First-principles data

| crystal | space group | method | result |
|---|---|---|---|
| Cs2RbBi2Br9 | P321 | r²SCAN + spin-orbit coupling | valence-band spin splitting 21 meV; CB spin splitting 7 meV; spin-splitting parameter α of the conduction band 0.19 eV Å |
| CsNa3Hg4F12 | Im-3 | r²SCAN + spin-orbit coupling | valence-band spin splitting 0.00 meV; valence-band spin-splitting strength α_v 0.00 eV Å; CB spin splitting 0.00 meV; spin-splitting parameter α of the conduction band 0.00 eV Å |
| MgZnSe2 | Pnma | r²SCAN + spin-orbit coupling | valence-band spin splitting 0.00 meV; valence-band spin-splitting strength α_v 0.00 eV Å; CB spin splitting 0.00 meV; spin-splitting parameter α of the conduction band 0.00 eV Å |
| C15H14N2O2 | P-1 | r²SCAN + spin-orbit coupling | valence-band spin splitting 0.00 meV; valence-band spin-splitting strength α_v 0.00 eV Å; CB spin splitting 0.00 meV; spin-splitting parameter α of the conduction band 0.00 eV Å |
| KLi4AlO4 | P21/c | r²SCAN + spin-orbit coupling | valence-band spin splitting 0.00 meV; valence-band spin-splitting strength α_v 0.00 eV Å; CB spin splitting 0.00 meV; spin-splitting parameter α of the conduction band 0.00 eV Å |
| Ba2CaH6 | P-3m1 | r²SCAN + spin-orbit coupling | valence-band spin splitting 0.00 meV; valence-band spin-splitting strength α_v 0.00 eV Å; CB spin splitting 0.00 meV; spin-splitting parameter α of the conduction band 0.00 eV Å |
| CsNaCdS2 | I-4m2 | r²SCAN + spin-orbit coupling | valence-band spin splitting 0.00 meV; CB spin splitting 0.00 meV |
| KLi2Bi | Pmmn | r²SCAN + spin-orbit coupling | valence-band spin splitting 0.00 meV; valence-band spin-splitting strength α_v 0.00 eV Å; CB spin splitting 0.00 meV; spin-splitting parameter α of the conduction band 0.00 eV Å |
| Ba3CeRe2N8 | P-3m1 | r²SCAN + spin-orbit coupling | valence-band spin splitting 0.00 meV; valence-band spin-splitting strength α_v 0.00 eV Å; CB spin splitting 0.00 meV; spin-splitting parameter α of the conduction band 0.00 eV Å |
| Cs2ZnTiSe4 | Fddd | r²SCAN + spin-orbit coupling | valence-band spin splitting 0.00 meV; valence-band spin-splitting strength α_v 0.00 eV Å; CB spin splitting 0.00 meV; spin-splitting parameter α of the conduction band 0.00 eV Å |
| C8H8N2O3 | P-1 | r²SCAN + spin-orbit coupling | valence-band spin splitting 0.00 meV; valence-band spin-splitting strength α_v 0.00 eV Å; CB spin splitting 0.00 meV; spin-splitting parameter α of the conduction band 0.00 eV Å |
| C8H10Cl3PTi | P-1 | r²SCAN + spin-orbit coupling | valence-band spin splitting 0.00 meV; valence-band spin-splitting strength α_v 0.00 eV Å; CB spin splitting 0.00 meV; spin-splitting parameter α of the conduction band 0.00 eV Å |
| WSeS | P-6m2 | r²SCAN + spin-orbit coupling | valence-band spin splitting 430 meV; CB spin splitting 23 meV |
| C18H18Cl2F4N2Pd | P-1 | r²SCAN + spin-orbit coupling | valence-band spin splitting 0.00 meV; valence-band spin-splitting strength α_v 0.00 eV Å; CB spin splitting 0.00 meV; spin-splitting parameter α of the conduction band 0.00 eV Å |
| PbHgCdF6 | P-31c | r²SCAN + spin-orbit coupling | valence-band spin splitting 0.00 meV; valence-band spin-splitting strength α_v 0.00 eV Å; CB spin splitting 0.00 meV; spin-splitting parameter α of the conduction band 0.00 eV Å |
| BAsO3 | P-1 | r²SCAN + spin-orbit coupling | valence-band spin splitting 0.00 meV; valence-band spin-splitting strength α_v 0.00 eV Å; CB spin splitting 0.00 meV; spin-splitting parameter α of the conduction band 0.00 eV Å |
| RbLiMgPo2 | I-4m2 | r²SCAN + spin-orbit coupling | valence-band spin splitting 38 meV; valence-band spin-splitting strength α_v 0.27 eV Å; CB spin splitting 1 meV; spin-splitting parameter α of the conduction band 0.16 eV Å |
| BaSn(AsO4)2 | P-3 | r²SCAN + spin-orbit coupling | valence-band spin splitting 0.00 meV; valence-band spin-splitting strength α_v 0.00 eV Å; CB spin splitting 0.00 meV; spin-splitting parameter α of the conduction band 0.00 eV Å |
| KClF | I4/mmm | r²SCAN + spin-orbit coupling | valence-band spin splitting 0.00 meV; valence-band spin-splitting strength α_v 0.00 eV Å; CB spin splitting 0.00 meV; spin-splitting parameter α of the conduction band 0.00 eV Å |
| MgCd(NO2)4·2H2O | C2/c | r²SCAN + spin-orbit coupling | valence-band spin splitting 0.00 meV; valence-band spin-splitting strength α_v 0.00 eV Å; CB spin splitting 0.00 meV; spin-splitting parameter α of the conduction band 0.00 eV Å |
| Mg2GaSbN4 | Pmn21 | r²SCAN + spin-orbit coupling | valence-band spin splitting 1 meV; CB spin splitting 0.00 meV |
| TlAgMoO5 | C2/c | r²SCAN + spin-orbit coupling | valence-band spin splitting 0.00 meV; valence-band spin-splitting strength α_v 0.00 eV Å; CB spin splitting 0.00 meV; spin-splitting parameter α of the conduction band 0.00 eV Å |
| C14H10O6S | P21/m | r²SCAN + spin-orbit coupling | valence-band spin splitting 0.00 meV; valence-band spin-splitting strength α_v 0.00 eV Å; CB spin splitting 0.00 meV; spin-splitting parameter α of the conduction band 0.00 eV Å |
| BaSbAsO6 | P312 | r²SCAN + spin-orbit coupling | valence-band spin splitting 19 meV; CB spin splitting 0.00 meV |